First-principles data

crystal & space group & case & theory & remark & result \\
\hline
gaseous AlCl3 & - & name: aluminium trichloride & r²SCAN-D4//ωB97X-D3(BJ) & - & adiabatic ionization energy 11.13 eV \\
clean (111) surface of copper in comparison with amorphous SiO$_{2}$ bearing 4.1 OH per square nanometer & - & initial uptake of HfI4 after the inhibitor 3-hexyne (100 Pa; a full layer wherever it stays), precursor at 10 Pa & transition-state theory on r²SCAN+rVV10 (no better than guessing on published processes) & this method missed its lab check on sticking probabilities; first steps on ideal surfaces, not a film's selectivity; one patch of a glass that a learned potential made; the limits are for a further step that takes 1 s or no time; the reference surface relaxed to a lower form; the slab has a lower form; this approach missed its lab check on selectivity; uptake on Cu(111) is rough & lower limit of log10 of the uptake rate on Cu(111) over that on SiO2 (250 °C) -6.2; lower limit of log10 of the uptake rate on Cu(111) over that on SiO2 (350 °C) -7.9; upper limit of log10 of the uptake rate on Cu(111) over that on SiO2 (250 °C) 0.0; upper limit of log10 of the uptake rate on Cu(111) over that on SiO2 (350 °C) 0.0 \\
zinc telluride & F-43m, cubic & intrinsic stacking fault on (111), under 2% compressive biaxial strain in the plane, repeated every 50 Å & HSE06 on r²SCAN geometries & not checked against measurements; a shift away from the gap comes only from the repetition & calculated band gap narrowing 0.004 eV; valence band edge relative to the perfect crystal's 0.009 eV; conduction band edge relative to the perfect crystal's 0.005 eV \\
gas-phase reaction Al(C2H5)2(EtCp) → Al(cyclo[C(CH2CH2)CHCHCHCH])(C2H5) + C2H6 & - & - & r²SCAN+rVV10//PBE0-D3(BJ) & not checked against measurements & reaction enthalpy at 298 K 54.7 kJ/mol \\
gas-phase dissociative electron attachment e⁻ + Rh(hfac)(C2H4)2 → Rh(hfac)(C2H4)⁻ + C2H4 & - & hfac: hexafluoroacetylacetonato & PBE0-D3(BJ)//ωB97X-D3(BJ) & not checked against measurements & thermochemical threshold energy at 0 K -0.07 eV \\
aluminium & Fm-3m, cubic & cleavage through a sheet of interstitial H in the (111) plane, 1.61 H per nm² or 1 per 9 primitive cells of the plane, neutral cell, cut between atomic planes 2.30 Å apart & PBEsol on rescaled r²SCAN geometries & not checked against measurements & change in the rigid work of separation per H atom (from the pure crystal's) -0.41 eV; peak traction (in rigid separation, estimated at r2SCAN's peak opening) 11.5 GPa; relative change in the peak traction (from the pure crystal's, estimated at r2SCAN's peak opening) -6.5 % \\
6-atom Mn cluster on TiN(111) terminated by a complete NH layer at the positions of the next N layer & - & lowest heaped or upright form & r²SCAN+rVV10 & an idealized termination & shortest Mn-Mn distance within the cluster 2.49 Å; shortest distance to a surface N atom 2.07 Å; net Bader charge on the cluster 3.09 e; net Hirshfeld spin moment on the cluster 0.7 μB; adhesion energy against the free cluster frozen in this shape (positive if bound) 7.15 eV \\
amorphous mixed oxide of indium, gallium and zinc in the atomic proportions 2:1:3 & - & O atom (neighbours Zn at 1.91 Å (which has 5 O), Zn at 2.01 Å (4 O), Zn at 2.04 Å (5 O), Zn at 2.09 Å (4 O); 2.38 Å from the defect) at interstitial H (charge 0; as H on metal; nearest metals Zn at 1.8 Å, Zn at 1.9 Å, Zn at 2.6 Å, Ga at 2.6 Å and Zn at 3.0 Å) & HSE06 on r²SCAN geometries & a learned potential made the glass; the structure isn't a minimum in HSE06; this form is never the stable one in HSE06 & net s spin on the atom (in its PAW sphere) 0.007 electrons; net p spin on the atom (in its PAW sphere) 0.095 electrons \\